Calculated properties

Q: What does ωB97X-D3(BJ) give for gaseous SeCl2⁻ (doublet, anion of: selenium dichloride)?
A: The vibrational wavenumber in the harmonic approximation (mode 1 out of 3, lowest first) is 63 1/cm, the vibrational wavenumber in the harmonic approximation (mode 2 out of 3, lowest first) is 203 1/cm and the vibrational wavenumber in the harmonic approximation (mode 3 out of 3, lowest first) is 276 1/cm.

Q: What does HSE06 on r²SCAN geometries give for an O atom (bonded to 1 In and 2 Ga; 3.97 Å from the defect) at an O vacancy (charge +2; the missing O was bonded to 2 In and 2 Zn; nearest metals In at 2.0 Å, In at 2.2 Å, Zn at 2.7 Å, Zn at 3.2 Å and Zn at 3.7 Å) in amorphous 1:3:2 indium-gallium-zinc oxide (remark: such values missed their lab check; a learned potential made the glass)?
A: The oxygen-17 quadrupolar coupling C_Q is 2.26 MHz.

Q: What does r²SCAN give for N-decorated O vacancy near the interface of amorphous Al2O3 on amorphous InGaZnO4 (depth in a-InGaZnO4 = 1.6 Å, relative to interface 2) (remark: one site in one model; a metastable level in HSE06; the glass itself may hold the carrier; the same calculation in HSE06 missed its lab check)?
A: The E(+1/0) − E_V, with E_V of amorphous InGaZnO4 is 0.54 eV and the E(0/-1) − E_V, with E_V of amorphous InGaZnO4 is 0.82 eV.

Task: estimate the ωB97M-V//ωB97X-D3(BJ) result for gaseous CoF2(NH2) (name: amidodifluorocobalt).
Answer: E_el(S = 1) − E_el(S = 2) 0.36 eV